Simulation summary

Compound  Space group  Case  Method  Remark  Result
RhSi  #62  Cu in solid solution, rich limits from the elemental reference phases or the onset of spontaneous vacancy formation, neglecting secondary compound phases  RPBE on r²SCAN geometries  the same calculation in r2SCAN missed its lab check; this route is in doubt  activation energy for Rh-vacancy-mediated diffusion at equilibrium under Rh-rich conditions, referenced to the most stable site 5.89 eV; Si-rich equilibrium activation enthalpy of diffusion via V_Rh, with its most stable site as the zero of energy 3.50 eV
AlRh  #221  Ta in solid solution, rich limits from the elemental reference phases or the onset of spontaneous vacancy formation, neglecting secondary compound phases  r2SCAN  this method missed its lab check; this route is in doubt  activation energy for Rh-vacancy-mediated diffusion at equilibrium under Rh-rich conditions, referenced to the most stable site 8.83 eV; Al-rich equilibrium activation enthalpy of diffusion via V_Rh, with its most stable site as the zero of energy 3.53 eV